DFT results

According to HSE06 on r²SCAN geometries, an O atom (bonded to 2 In and 1 Ga; 3.03 Å from the defect) at an O vacancy holding two H (charge +2; as one H on metal and a hydroxyl; the missing O was bonded to 2 In, 1 Ga and 1 Zn; nearest metals Ga at 1.7 Å, Zn at 2.0 Å, In at 2.6 Å, In at 2.9 Å and Ga at 3.1 Å) in amorphous InGaZnO4 of low density (5.53 g/cm³) (remark: such values missed their lab check; a learned potential made the glass) has a quadrupole coupling C_Q of ¹⁷O of 3.49 MHz.